Computed values

formula	space group	system	theory	remark	result
Ag1 Ru1 Sr2 Zn6	C2/m, no. 12	-	r2SCAN meta-GGA	-	energy of formation -0.13 eV per atom
Sc2 Se4 Sn1	R-3m, no. 166	-	PET-OMat-S (machine-learned potential)	doubtful: it includes the strain energy of another functional's geometry	energy of formation -1.27 eV per atom
As4 Ge1 S7	P-3m1, no. 164	-	TASK	-	computed band gap 0.83 eV
LiAgPb2S3	Cm	-	HSE12s+SOC	-	volume 24.4 Å³ per atom
Ga1 Mo1	Pm-3m, no. 221	-	LDA (VWN)	-	density of states within about 0.2 eV of the Fermi level 0.920 states/eV per atom; mean Fermi velocity 5.396 10⁵ m/s
CaZrSe3	Pnma	-	HSE03	-	computed band gap 0.84 eV
Au1 C2 Ge1 Mo4	P-6m2, no. 187	-	DFT (PBEsol)	-	energy of formation -0.09 eV per atom
As1 Bi1 Lu2	P4/nmm, no. 129	-	SOGGA11	-	energy of formation -0.94 eV per atom
Na3TeF	Pm-3m	+1% biaxial strain in the (001) plane	revTPSS	-	volume 20.9 Å³ per atom
CaNiSi2	Cmmm	-	HISS	-	computed band gap 0.00 eV
Ba3Al2In4	C2/m	-	r2SCAN meta-GGA	-	density of states within about 0.2 eV of the Fermi level 0.462 states/eV per atom
C1 Se2	P4_2/mnm, no. 136	-	evGW0@r2SCAN	-	computed band gap 4.41 eV